Simulation summary

Formula & Space group & System & Functional & Result \\
\hline
Ba$_2$Al$_3$ & P$\bar{1}$, No. 2 & Zn$_\text{Al}$ center (site 1 of 2), sublattice concentration 1/18 & r²SCAN & electronic density of states near the Fermi level (within about 0.4 eV) 0.558 states/eV per atom \\
MnPd3Al4 & P4/mmm & (110) surface, 8.4 Å film & PBEsol & surface energy 1.53 J/m2 \\
Ta$_3$Ru & Pm$\bar{3}$n, No. 223 & Zr$_\text{Ta}$ center, sublattice concentration 1/24 & r²SCAN & ΔE$_{sub}$ 0.46 eV \\
Ba$_2$SrCaTe$_4$ & P2/m, No. 10 & - & HSE06 & calculated energy gap 2.26 eV \\